{"compound": "P on C's site with added H near the interface of SiO2 on 4H-SiC(11-20)", "system": "2.1 Å into the 4H-SiC from interface 1", "method": "HSE", "remark": "one site in one model; a metastable level; includes a wider rearrangement of the stack; its depth differs with its charge; this method missed its lab check", "defect level (+2/+1) above EV of 4H-SiC [eV]": 1.23}